{"formula": "dissociative electron attachment to gas-phase VOBr2 yielding VOBr⁻ + Br", "xc": "PBE0-D3(BJ)//ωB97X-D3(BJ)", "remark": "not checked against measurements", "0 K thermochemical threshold energy [eV]": 1.49}
{"formula": "capture of a free electron by vapor-phase HfCl2(OH)2 with dissociation to HfCl2(OH)⁻ + OH", "xc": "CCSD(T)//ωB97X-D3(BJ)", "remark": "not checked against measurements", "0 K thermochemical threshold energy [eV]": 4.59}
{"formula": "ion-pair production in the gas phase (e + YFCl2 → YCl2⁺ + F⁻ + e)", "xc": "CCSD(T)//ωB97X-D3(BJ)", "remark": "not checked against measurements", "0 K thermochemical threshold energy [eV]": 10.13}
{"formula": "the gas-phase ion-pair formation e⁻ + HNC → NH⁻ + C⁺ + e⁻", "case": "parent molecule: hydrogen isocyanide", "xc": "PBE0-D3(BJ)//ωB97X-D3(BJ)", "remark": "not checked against measurements", "0 K thermochemical threshold energy [eV]": 20.25}
{"formula": "fragmentation of gaseous WCl5(NCO) into WCl5 and NCO⁻ upon electron capture", "xc": "ωB97M-V//ωB97X-D3(BJ)", "remark": "not checked against measurements; far from the other functionals", "0 K thermochemical threshold energy [eV]": -1.16}
{"formula": "gas-phase negative-ion formation process TeS + e⁻ → S⁻ + Te", "xc": "ωB97M-V//ωB97X-D3(BJ)", "remark": "not checked against measurements", "0 K thermochemical threshold energy [eV]": 1.04}
{"formula": "gas-phase ion-pair formation e⁻ + BMe(AsH3) → B(AsH3)⁺ + CH3⁻ + e⁻", "xc": "r²SCAN-D4//ωB97X-D3(BJ)", "remark": "not checked against measurements; a ground state's spin is unsure", "0 K thermochemical threshold energy [eV]": 10.62}
{"formula": "gas-phase ion-pair formation e⁻ + AgCl(PMe3) → AgCl⁻ + PMe3⁺ + e⁻", "xc": "PBE0-D3(BJ)//ωB97X-D3(BJ)", "remark": "not checked against measurements", "0 K thermochemical threshold energy [eV]": 7.96}
{"formula": "gas-phase ion-pair formation e⁻ + BMe2(NCO) → BMe(NCO)⁺ + CH3⁻ + e⁻", "xc": "PBE0-D3(BJ)//ωB97X-D3(BJ)", "remark": "not checked against measurements", "0 K thermochemical threshold energy [eV]": 10.64}
{"formula": "ion-pair production in the gas phase (e + AlH3(PH3) → AlH2(PH3)⁺ + H⁻ + e)", "xc": "PBE0-D3(BJ)//ωB97X-D3(BJ)", "remark": "not checked against measurements", "0 K thermochemical threshold energy [eV]": 8.80}
{"formula": "gas-phase F⁺ formation via e⁻ + CoF → Co + F⁺ + 2e⁻", "xc": "ωB97M-V//ωB97X-D3(BJ)", "remark": "not checked against measurements; a ground state's spin is unsure; spin-contaminated", "0 K thermochemical threshold energy [eV]": 22.30}
{"formula": "gas-phase dissociative electron attachment e⁻ + GeH(OMe) → GeH + OCH3⁻", "xc": "CCSD(T)//ωB97X-D3(BJ)", "remark": "not checked against measurements", "0 K thermochemical threshold energy [eV]": 2.29}
{"formula": "gas-phase dissociative ionization e⁻ + GaCl2(NMe3) → GaCl(NMe3) + Cl⁺ + 2 e⁻", "xc": "ωB97M-V//ωB97X-D3(BJ)", "remark": "not checked against measurements", "0 K thermochemical threshold energy [eV]": 15.61}
{"formula": "polar dissociation of an isolated ZnCl2(OH2) molecule to ZnCl2⁻ and H2O⁺ by electron impact", "xc": "r²SCAN-D4//ωB97X-D3(BJ)", "remark": "not checked against measurements", "0 K thermochemical threshold energy [eV]": 11.73}
{"formula": "dissociative electron attachment to gas-phase WOCl4(OH2) yielding Cl⁻ and WOCl3(OH2)", "xc": "PBE0-D3(BJ)//ωB97X-D3(BJ)", "remark": "not checked against measurements", "0 K thermochemical threshold energy [eV]": -0.90}
{"formula": "gas-phase dissociative ionization e⁻ + Si(iPr)F2 → SiF2⁺ + iPr + 2 e⁻", "xc": "ωB97M-V//ωB97X-D3(BJ)", "remark": "not checked against measurements", "0 K thermochemical threshold energy [eV]": 12.09}
{"formula": "EI fragmentation NiCl2(OH2) + e⁻ → [H2O]⁺ + NiCl2 + 2e⁻ (gas phase)", "xc": "B2GP-PLYP-D3(BJ)//ωB97X-D3(BJ)", "remark": "not checked against measurements", "0 K thermochemical threshold energy [eV]": 13.28}
{"formula": "gas-phase dissociative electron attachment e⁻ + TiCp(OMe) → TiCp + OCH3⁻", "xc": "r²SCAN-D4//ωB97X-D3(BJ)", "remark": "not checked against measurements; a ground state's spin is unsure", "0 K thermochemical threshold energy [eV]": 3.53}
{"formula": "SiHClI⁺ formation from gas-phase SiHClBrI (e⁻ + SiHClBrI → SiHClI⁺ + Br + 2e⁻)", "xc": "B2GP-PLYP-D3(BJ)//ωB97X-D3(BJ)", "remark": "not checked against measurements", "0 K thermochemical threshold energy [eV]": 11.32}
{"formula": "gas-phase ion-pair formation e⁻ + MoPhCl5 → MoPhCl4⁺ (rearranged) + Cl⁻ + e⁻", "xc": "r²SCAN-D4//ωB97X-D3(BJ)", "remark": "not checked against measurements", "0 K thermochemical threshold energy [eV]": 5.71}
{"formula": "dissociative electron attachment to gas-phase BH2(PH3) yielding H⁻ and BH(PH3)", "xc": "ωB97M-V//ωB97X-D3(BJ)", "remark": "not checked against measurements", "0 K thermochemical threshold energy [eV]": 3.46}
{"formula": "gas-phase reaction e + BaS → Ba⁺ + S + 2e", "xc": "ωB97M-V//ωB97X-D3(BJ)", "remark": "not checked against measurements", "0 K thermochemical threshold energy [eV]": 9.55}
{"formula": "gas-phase dissociative ionization e⁻ + SnH2(OMe2) → SnH2 + Me2O⁺ + 2 e⁻", "xc": "B2GP-PLYP-D3(BJ)//ωB97X-D3(BJ)", "remark": "not checked against measurements", "0 K thermochemical threshold energy [eV]": 10.50}
{"formula": "the gas-phase dissociative ionization e⁻ + Ir(MeCp)(C2H4) → Ir(C2H4)⁺ + MeCp + 2 e⁻", "xc": "B2GP-PLYP-D3(BJ)//ωB97X-D3(BJ)", "remark": "not checked against measurements", "0 K thermochemical threshold energy [eV]": 11.79}
{"formula": "dissociative (e,2e) reaction of gas-phase IrCl2(NH2) leading to neutral IrCl(NH2) and the Cl⁺ ion", "xc": "B2GP-PLYP-D3(BJ)//ωB97X-D3(BJ)", "remark": "not checked against measurements; includes a large, rough spin-orbit shift; a ground state's spin is unsure; spin-contaminated", "0 K thermochemical threshold energy [eV]": 16.23}
{"formula": "gas-phase dissociative ionization e⁻ + SnCl2(SMe2) → SnCl2 + Me2S⁺ + 2 e⁻", "xc": "ωB97M-V//ωB97X-D3(BJ)", "remark": "not checked against measurements", "0 K thermochemical threshold energy [eV]": 9.41}
{"formula": "gas-phase ion-pair formation e⁻ + TiCp(OH) → TiCp⁺ + OH⁻ + e⁻", "xc": "PBE0-D3(BJ)//ωB97X-D3(BJ)", "remark": "not checked against measurements", "0 K thermochemical threshold energy [eV]": 9.28}
{"formula": "dissociative electron capture by gaseous N2F2 to give NF⁻ and NF", "case": "parent molecule: difluorodiazene", "xc": "CCSD(T)//ωB97X-D3(BJ)", "remark": "not checked against measurements", "0 K thermochemical threshold energy [eV]": 3.73}
{"formula": "electron-impact ion-pair formation of Pt⁺ and O⁻ from gas-phase PtO", "xc": "PBE0-D3(BJ)//ωB97X-D3(BJ)", "remark": "not checked against measurements; includes a large, rough spin-orbit shift", "0 K thermochemical threshold energy [eV]": 11.54}
{"formula": "gas-phase dissociative ionization e⁻ + AlMe2(NHMe) → AlMe(NHMe) + CH3⁺ + 2 e⁻", "xc": "B2GP-PLYP-D3(BJ)//ωB97X-D3(BJ)", "remark": "not checked against measurements", "0 K thermochemical threshold energy [eV]": 13.26}
{"formula": "gas-phase ion-pair formation e⁻ + SiF(OMe)3 → Si(OMe)3⁺ + F⁻ + e⁻", "xc": "r²SCAN-D4//ωB97X-D3(BJ)", "remark": "not checked against measurements", "0 K thermochemical threshold energy [eV]": 9.80}
{"formula": "gas-phase NH2⁺ production via e⁻ + CH2NH2 → NH2⁺ + CH2 + 2e⁻", "case": "parent molecule: aminomethyl radical", "xc": "CCSD(T)//ωB97X-D3(BJ)", "remark": "not checked against measurements", "0 K thermochemical threshold energy [eV]": 15.41}